DFT results

| Formula | Case | Method | Remark | Thermochemical threshold energy at 0 K [eV] |
|---|---|---|---|---|
| the gas-phase ion-pair formation e⁻ + Mg(NMe2) → Mg⁺ + NMe2⁻ + e⁻ | - | ωB97M-V//ωB97X-D3(BJ) | not checked against measurements | 8.26 |
| the gas-phase dissociative ionization e⁻ + GeCl2(PH3) → GeCl(PH3) + Cl⁺ + 2 e⁻ | - | PBE0-D3(BJ)//ωB97X-D3(BJ) | not checked against measurements | 16.85 |
| gas-phase dissociative electron attachment e⁻ + CH2tBu → CH3C(CH)(CH3)2 + H⁻ | parent molecule: neopentyl radical | B2GP-PLYP-D3(BJ)//ωB97X-D3(BJ) | not checked against measurements; a ground state's spin is unsure | 4.06 |
| gas-phase dissociative ionization e⁻ + SiH2MeCl → SiH2Me + Cl⁺ + 2 e⁻ | - | ωB97M-V//ωB97X-D3(BJ) | not checked against measurements | 17.86 |
| the gas-phase dissociative ionization e⁻ + SeCl(NMe2) → Se(NMe2)⁺ + Cl + 2 e⁻ | - | CCSD(T)//ωB97X-D3(BJ) | not checked against measurements | 10.14 |
| gas-phase dissociative electron attachment e⁻ + AsHMe → AsMe⁻ + H | - | CCSD(T)//ωB97X-D3(BJ) | not checked against measurements | 2.14 |
| gas-phase dissociative electron attachment e⁻ + CH2FCH=CH2 → allyl + F⁻ | parent molecule: 3-fluoropropene, allyl: allyl radical | CCSD(T)//ωB97X-D3(BJ) | not checked against measurements | 0.80 |
| gas-phase reaction e + CF2Br → CF2 + Br⁺ + 2e | - | B2GP-PLYP-D3(BJ)//ωB97X-D3(BJ) | not checked against measurements | 13.11 |